Calculated properties

## amorphous HfO2 with 6.7 OH per nm², reaction CoCp(CO)2 → Co(CO)2* + C5H5* (CoCp(CO)2 = dicarbonyl(cyclopentadienyl)cobalt), 1.19 nm² cell
HSE06-D3(BJ)//r2SCAN+rVV10 results
remark: r2SCAN+rVV10 missed its lab check on barriers; a lower path may exist; one patch of a glass that a learned potential made; the saddle may be that of another motion
activation barrier from the adsorbed state: 2.14 eV
ΔE‡ relative to the separated reactants: 1.03 eV

## bare TiN(100), reaction C2H5* → C2H4 + H* at a full inhibitor layer of iodoethane (bound by EtI → C2H5* + I*; 1.7 per nm²), 1.78 nm² cell
transition-state theory on rev-vdW-DF2//r2SCAN+rVV10 results
remark: r2SCAN+rVV10 missed its lab check on layers' densities and losses
Arrhenius activation energy for the forward reaction (250 °C): 1.11 eV
decadic logarithm of the rate constant for the forward step in s⁻¹ at 250 °C: 2.5
lg(k$_{rev}$/s⁻¹), T = 250 °C: 9.3
E$_a$ for desorption of the gaseous product (Arrhenius, 250 °C): 0.60 eV
log10 k$_{des}$ (k$_{des}$ in s⁻¹) for the gaseous product at 250 °C: 9.9

## bare W(110), reaction Hf(NEtMe)4 → C12H31HfN4* + H* (by C-H scission; Hf(NEtMe)4 = tetrakis(ethylmethylamido)hafnium) at a full inhibitor layer of aniline (bound by aniline → C6H6N* + ½ H2; 2.7 per nm²), 1.48 nm² cell, gas at 10 Pa
transition-state theory on rev-vdW-DF2//r2SCAN+rVV10 results
remark: not checked against measurements; with estimated vibrations
decadic logarithm of the rate coefficient in s⁻¹ for reaction out of the adsorbed state at 250 °C: 1.8